DFT results

| Compound | Symmetry | System | Functional | Result |
|---|---|---|---|---|
| tetragonal Hf4ZrC2N3 | I4mm, tetragonal | (110) slab, d_slab = 6.8 Å | DFT-HSE06 | DOS near EF (about ±0.2 eV) 0.183 states/eV per atom |
| monoclinic TaNbNi2Al4 | Cm, monoclinic | (010) slab, d_slab = 9.4 Å | DFT-PBEsol | DOS near EF (about ±0.2 eV) 0.746 states/eV per atom |
| monoclinic Zr2CoGe | P21/m, monoclinic | (001) slab, d_slab = 13.7 Å | r²SCAN+rVV10 | DOS near EF (about ±0.2 eV) 0.801 states/eV per atom |
| tetragonal Zr2ZnIn | I4/mmm, tetragonal | (100) slab, d_slab = 10.8 Å | BEEF-vdW | DOS near EF (about ±0.2 eV) 1.048 states/eV per atom |
| rhombohedral Zr3NbN4 | R-3m, rhombohedral | (11-20) slab, d_slab = 8.0 Å | HISS | DOS near EF (about ±0.2 eV) 0.394 states/eV per atom |
| monoclinic TiSn2S2Se4 | C2/m, monoclinic | - | DFT (LDA) | DOS near EF (about ±0.2 eV) 0.237 states/eV per atom |
| tetragonal Sr8Ca | I4/mmm, tetragonal | (001) slab, d_slab = 11.8 Å | HISS | DOS near EF (about ±0.2 eV) 1.114 states/eV per atom |
| tetragonal Co2Ni | I4/mmm, tetragonal | (100) slab, d_slab = 6.1 Å | DFT (LDA) | DOS near EF (about ±0.2 eV) 1.201 states/eV per atom; degree of spin polarisation around EF -70.63 %; maximum local spin moment 1.806 μ_B |
| orthorhombic NbNiGe | Pnma, orthorhombic | (100) slab, d_slab = 9.4 Å | DFT-HSE06 | DOS near EF (about ±0.2 eV) 0.628 states/eV per atom |
| orthorhombic Co3PdNi | Cmcm, orthorhombic | (001) slab, d_slab = 8.1 Å | DFT-PBEsol | DOS near EF (about ±0.2 eV) 1.081 states/eV per atom; degree of spin polarisation around EF -68.66 %; maximum local spin moment 1.883 μ_B |
| orthorhombic HfTi5In6 | Immm, orthorhombic | (001) slab, d_slab = 6.3 Å | DFT-r2SCAN | DOS near EF (about ±0.2 eV) 1.284 states/eV per atom |
| trigonal CeAl2Ge2 | P-3m1, trigonal | - | HSE12s | DOS near EF (about ±0.2 eV) 0.779 states/eV per atom; degree of spin polarisation around EF 69.50 %; maximum local spin moment 1.009 μ_B |